PBEsol predicts that a neutral Pt-on-Y antisite (next to 6 S) in PtY5S4 (space group I4/mmm) (cell size N_atoms = 30) has a N(E) within ~0.4 eV of E_F of 0.462 states/eV per atom.
optB88-vdW predicts that a neutral Pt-on-Au antisite in AuPt2Sc3 (space group P4/mmm) (cell size N_atoms = 24) has a N(E) within ~0.4 eV of E_F of 0.682 states/eV per atom.
r²SCAN gives a substitutional Pd impurity at the Rh site (site 2 of 4) in InRh8Ca3 (space group R3m) (1 of 32 replaced) a N(E) within ~0.4 eV of E_F of 0.917 states/eV per atom.
LDA predicts that Ir3Se2Te4 (110) (space group C2/m) (11.6 Å thick film) has a N(E) within ~0.2 eV of E_F of 0.411 states/eV per atom.